{"formula": "W2MoSi6", "case": "(100) film, about 12 Å thick ({112} on the underlying tetragonal axes), with Al for the outermost Si", "xc": "RPBE", "work function [eV]": 4.47}
{"formula": "TiAl (11-20)", "sg": "#187", "case": "8.6 Å film", "xc": "r²SCAN", "work function [eV]": 3.39}
{"formula": "CoPd3Ni2 (100)", "sg": "#12", "case": "19.2 Å film", "xc": "LDA", "work function [eV]": 5.40}
{"formula": "TiS2", "sg": "#164", "case": "freestanding sheet, 3 layers", "xc": "RPBE", "work function [eV]": 5.71}
{"formula": "Fe2Ni3", "case": "(100) surface slab, about 7 Å thick ({211} on the underlying cubic axes)", "xc": "r²SCAN", "work function [eV]": 4.50}
{"formula": "AuCuSn2", "sg": "P-6m2", "case": "(11-20) surface, 10.6 Å film", "xc": "r²SCAN", "work function [eV]": 4.40}
{"formula": "CrPtTe4", "sg": "P-3m1", "case": "(10-10) surface, 13.7 Å film", "xc": "PBE", "work function [eV]": 4.97}
{"formula": "MnNbC2", "sg": "P63/mmc", "case": "(10-10) surface, 12.2 Å film", "xc": "PBEsol", "remark": "doubtful", "work function [eV]": 4.63}
{"formula": "CoNiSi4 (100)", "sg": "#129", "case": "5.6 Å film", "xc": "PBEsol", "work function [eV]": 4.97}
{"formula": "Bi4Sb2Te9", "case": "neutral Bi-on-Te antisite defect (Bi_Te) (next to 3 Bi) in a sheet, 30-atom cell", "xc": "r²SCAN", "remark": "doubtful", "work function [eV]": 5.36}
{"formula": "PtNiGeSi (100)", "sg": "#31", "case": "7.0 Å film", "xc": "PW91", "work function [eV]": 4.81}
{"formula": "ordered HfTe1.5S1.5", "case": "neutral Te vacancy (V_Te) (next to 1 S) in a sheet, 32-atom cell", "xc": "r²SCAN", "work function [eV]": 5.24}
{"formula": "Li3Ag2 (110)", "sg": "#123", "case": "6.7 Å film", "xc": "PBEsol", "work function [eV]": 3.55}
{"formula": "NiCuAl2 (110)", "sg": "#123", "case": "4.1 Å film", "xc": "LDA", "work function [eV]": 4.84}
{"formula": "SnMoS4", "sg": "#59", "case": "freestanding sheet, 1 layer", "xc": "r²SCAN+rVV10", "work function [eV]": 6.07}
{"formula": "ScTeI", "case": "Sb-on-Te substitution (Sb_Te) in a sheet, 25% Sb", "xc": "WC", "remark": "doubtful", "work function [eV]": 5.47}
{"formula": "ordered Hf0.5Zr0.5C (010)", "sg": "#59", "case": "4.6 Å film", "xc": "PBEsol", "remark": "doubtful", "work function [eV]": 3.10}
{"formula": "face-centered tetragonal In (001)", "case": "6.8 Å film", "xc": "PBEsol", "remark": "doubtful", "work function [eV]": 4.24, "experiment": "In (I4/mmm): work function = 4.16 eV"}
{"formula": "Mn3Ir (10-10)", "sg": "#194", "case": "8.9 Å film", "xc": "PBE", "remark": "doubtful", "work function [eV]": 4.85}
{"formula": "TaNbAsP (010)", "sg": "#44", "case": "6.8 Å film", "xc": "r²SCAN", "work function [eV]": 4.75}
{"formula": "ordered Sn0.5Ge0.25Si0.25", "case": "(010) surface slab, about 8 Å thick (on the ordered crystal's own axes), with C for the outermost Ge", "xc": "r²SCAN", "work function [eV]": 4.20}
{"formula": "In3NAs2 (100)", "sg": "#119", "case": "8.1 Å film", "xc": "HSEsol", "remark": "doubtful: the step to a band edge, which was taken from another method's bands, may not hold here", "work function [eV]": 4.96}
{"formula": "MnFeCo (100)", "sg": "#42", "case": "5.5 Å film", "xc": "PBE", "work function [eV]": 3.31}
{"formula": "NbPt2Al3 (110)", "sg": "#26", "case": "3.7 Å film", "xc": "PBE", "work function [eV]": 4.11}